With r2SCAN+rVV10, we obtain for an Al atom (in C2H6AlO; bonded to O and C, and to 2 O of the surface) of the adsorbed product of the step O-AlEt2* + H2O → O-AlEt(OH)* + C2H6 (earlier: AlEt3 monomer binds at O-H and loses Et as C2H6) on amorphous Ta2O5 with 4.7 OH per nm² (coverage 0.79 per nm²) (remark: one small patch, and a learned potential made the glass; the surface is metastable, as it has a lower form; the product may have lower forms) a d(Al–O) of 1.72 Å, a d(Al–C) of 1.96 Å, a min. Al-O bond length (to surface) of 1.79 Å, a longest Al–O bond length to the surface of 1.87 Å and a z − z(top heavy atom of the adsorbate-free surface) of -0.6 Å.
Calculations on an Al atom (in C4H10AlO; bonded to O and C, and to 2 N and 2 Ti of the surface) of the adsorbed product of the step AlMe2(OiPr) → AlMe(OiPr)* + Me* on bare TiN (100) substrate (coverage 0.86 per nm²) with r2SCAN+rVV10 (remark: the program warned about the relaxation's electronic state; the product may have lower forms) yield a d(Al–O) of 1.73 Å, a d(Al–C) of 1.95 Å, a min. Al-N bond length (to surface) of 1.99 Å, a longest Al–N bond length to the surface of 2.06 Å, a min. Al-Ti bond length (to surface) of 2.51 Å and a longest Al–Ti bond length to the surface of 2.52 Å.
With r2SCAN+rVV10, we obtain for a surface Al atom (bonded to 3 O, and to N of the adsorbate; 0.3 Å above the adsorbate-free surface's top heavy atom) beside intact adsorbed HNEt2 on bare α-Al2O3(0001) (coverage 0.73 per nm²) a d(Al–O) of 1.72 Å and an Al(surface)-N(adsorbate) bond distance of 1.97 Å.